First-principles data

| Crystal | Symmetry | Case | Method | Mean atomic volume [A^3/atom] |
|---|---|---|---|---|
| Nb2W2S5Se3 | P3m1 | at 3 GPa | r2SCAN+D3(BJ) | 18.4 |